Simulation summary

Crystal  Space group  Case  Theory  Remark  Voronoi spin population of the atom [electrons]
4H-silicon carbide  P6₃mc, No. 186  point defect Mg_Si, 4H polytype, charge +1, spin 3/2, on the quasi-cubic site of Si, about C3v symmetry, nucleus: C with 3 Si at 1.86 Å and 1 Mg at 2.16 Å, with the most spin, mean of 4 alike  r²SCAN on HSE06 geometries  -  0.426
diamond cubic silicon  -  point defect Zn_Si, charge 0, spin 1, about C3v symmetry, nucleus: Si with 4 Si at 2.35 to 2.37 Å, 3.84 Å from the atom with the most spin, mean of 6 alike  r²SCAN on HSE06 geometries  the ground state is unsure; sensitive to the k-mesh  0.034
monoclinic hafnia  P2₁/c, No. 14  Fᵢ–N_O pair, charge -1, spin 1/2, on the O site with 3 Hf at a mean 2.08 Å, about C1 symmetry, nucleus: Hf with 7 O at 2.04 to 2.25 Å, 4.37 Å from the atom with the most spin  DD-PBE0 on HSE06 geometries  this charge is never the stable one  0.004
α-quartz silica  -  point defect Feᵢ, charge +1, spin 3/2, about C2 symmetry, nucleus: Si with 4 O at 1.60 to 1.65 Å, 2.94 Å from the atom with the most spin, mean of 2 alike  r²SCAN on HSE06 geometries  -  -0.003
beta-silicon nitride  -  point defect Hf_Si, charge -1, spin 1/2, about Cs symmetry, nucleus: Hf with 5 N at 2.00 to 2.72 Å, part of the defect and with the most spin  DD-PBE0 on HSE06 geometries  -  0.379